Calculated properties

Crystal; Case; Method; Computed widest band gap in the vicinity of the Fermi level [eV]; Computed HOMO-LUMO gap [eV]
SiBiTe3; neutral v_Te in a sheet, calculated in a cell of 30 atoms; HISS; 1.575; 1.575